Calculated properties

Q: What does PBEsol give for Sc6AlGaO2 (Fmmm, No. 69) (-1.5% strain applied along the [010] axis)?
A: The density of states within about 0.2 eV of the Fermi energy is 0.566 states/eV per atom, the energy difference ΔE with respect to the unstrained lattice is 2.384 meV per atom and the longitudinal stress in uniaxial tension (+) or compression (−) is -3.165 GPa.

Q: What does mBEEF give for Sc3TiSn2N2 (P3m1, No. 156) ((0001) biaxial strain, ε = -0.8%)?
A: The density of states within about 0.2 eV of the Fermi energy is 0.378 states/eV per atom.